Calculated properties

one-shot HSE06 on r2SCAN+rVV10 orbitals and geometries run on isolated slab with 5 metal-atom layers built from bulk P42/nmc HfO2 in the (101) orientation, Miller indices refer to a 3.6 × 3.6 × 5.2 Å cell, 1×2 supercell, clean surfaces (remark: not checked against measurements; it may have no barrier to the lower form; only metastable; the k-mesh can miss a band edge) finished: electron affinity from the bulk CBM, averaged over both surfaces = 1.97 eV
HSE06 on r2SCAN+rVV10 geometries run on free-standing (110) slab of polar orthorhombic (Pca21) Hf0.5Zr0.5O2 with 8 cation layers, polar axis c, Hf and Zr in alternate planes, in-plane lattice relaxed, with areas as cut, bare (remark: not checked against measurements; the k-mesh can miss a band edge) finished: electron affinity from the bulk CBM, averaged over both surfaces = 1.19 eV